Q: What does r2SCAN+D3(BJ) give for C5H4F2OS2 (C2/c, monoclinic)?
A: The average F-site bond length (first coordination sphere) is 1.413 angstrom.

Task: estimate the DFT (PBEsol) result for La4Ir3Ge (lanthanum iridium germanide) (Pmm2, orthorhombic) (at 4.5 GPa).
Answer: D(E) averaged from about 0.2 eV below to about 0.2 eV above E_F 0.545 states/eV per atom

Task: estimate the PBEsol+DMFT result for intermetallic VSn4 (I-42m, tetragonal) (+1% [100] uniaxial strain).
Answer: theoretical band gap 0.00 eV

Task: estimate the r2SCAN meta-GGA result for intermetallic Au2PdSn4 (R-3m, rhombohedral).
Answer: bulk modulus 85 GPa

Q: What does DFT-LDA give for As4Te3 (R-3m, rhombohedral) (in the unit cell of As4Se3) (remark: doubtful: it relaxed to a cell whose proportions differ from the given one's by over 8%)?
A: The D(E) averaged from about 0.2 eV below to about 0.2 eV above E_F is 0.186 states/eV per atom.

Q: What does DFT (PBEsol) give for RbScTe2 (P63/mmc) (remark: doubtful)?
A: The static ε_r is 16.2.

Q: What does DFT-LDA give for Hf4NbS8Te2 (P3m1, trigonal) (+2% strain along the [11-20] axis, no transverse cell relaxation)?
A: The D(E) averaged from about 0.4 eV below to about 0.4 eV above E_F is 0.305 states/eV per atom.

Q: What does mBEEF give for BrCl3Fr3K (Amm2, orthorhombic)?
A: The onset of the high-absorption region (α ≥ 10/μm) is 5.972 eV, the reflectivity R(λ = 589 nm) is 5.351 %, the real part of the complex refractive index at 589 nm is 1.602, the 589 nm extinction coefficient is 0.000, the real part of the complex refractive index at 193 nm is 1.926 and the 193 nm extinction coefficient is 0.226.

Q: What does SG4 give for C20H10N4O2 (P-1, triclinic) (at 3 GPa)?
A: The directionally averaged hole effective mass (harmonic mean) is 2.482 m0.

Q: What does DFT (PBEsol) give for BaCaPBr (R-3m)?
A: The formation enthalpy is -1.58 eV atom⁻¹.

Task: estimate the DFT (PBEsol) result for C2SiTi3V (Cmcm, orthorhombic).
Answer: bulk modulus 206 GPa

Task: estimate the DFT (PBEsol) result for FePd8 (I4/mmm) (on the lattice of FeCo8).
Answer: magnetization M 0.52 μB per atom

Task: estimate the PET-OMat-S (machine-learned potential) result for intermetallic NbPt7 (Fm-3m, cubic).
Answer: V/N 15.8 Å³/atom

Task: estimate the r2SCAN meta-GGA result for Ba2CaTaO6 (barium calcium tantalum oxide) (C2/m, monoclinic) (-1% (001) biaxial strain).
Answer: D(E) averaged from about 0.2 eV below to about 0.2 eV above E_F 0.946 states/eV per atom, strain energy per atom 1.863 meV per atom and average of the two in-plane principal stresses (tension taken as positive) -1.734 GPa

Task: estimate the r2SCAN+D3(BJ) result for VNbO5 (vanadium niobium oxide) (P4/nmm, tetragonal) (+1.5% [100] uniaxial strain).
Answer: directionally averaged hole effective mass (harmonic mean) 2.229 m0, strain energy per atom 1.248 meV per atom and uniaxial tensile stress (negative in compression) 1.977 GPa

Q: What does DFT (PBEsol) give for GaIn4P2Sb3 (C2, monoclinic)?
A: The cell parameter a is 3.097 angstrom, the lattice constant b is 39.04 angstrom, the c is 4.144 angstrom, the density is 6.822 g/cm³, the average nearest-neighbor distance is 2.786 angstrom and the β (conventional cell) is 111.7 degrees.

Q: What does HSE12s give for Cr4InTe8 (chromium indium telluride) (F-43m, cubic) (parallel spins)?
A: The largest on-site spin moment is 3.388 Bohr magnetons.

Task: estimate the PET-OMat-S (machine-learned potential) result for Ba3Ge2O6Sr (P-3m1, trigonal) (-1% (10-10) biaxial strain).
Answer: V/N 19.3 Å³/atom

Task: estimate the PBE0 result for Mg5BeNiO8 (magnesium beryllium nickel oxide) (Immm, orthorhombic).
Answer: theoretical E_g (direct) 4.318 eV

Task: estimate the r2SCAN meta-GGA result for metallic lead (I4/mmm, tetragonal).
Answer: bulk modulus 44 GPa
When Pb (Fm-3m) is measured, the bulk modulus is 45.8 GPa (cast).

Task: estimate the DFT-LDA result for intermetallic Nb5Cu (P4/mmm, tetragonal).
Answer: theoretical band gap 0.00 eV

Task: estimate the HISS result for MgLaAu2Zn2 (C2/m).
Answer: theoretical band gap 0.00 eV

Task: estimate the DFT-LDA result for Co6Ni2SiGe3 (P3m1) (remark: doubtful: it includes the strain energy of another functional's geometry).
Answer: formation enthalpy -0.31 eV atom⁻¹

Task: estimate the MACE-MPA-0+D3(BJ) (machine-learned potential) result for AsLa3S3 (P2_1/m, monoclinic) (+0.8% [001] uniaxial strain).
Answer: V/N 28.1 Å³/atom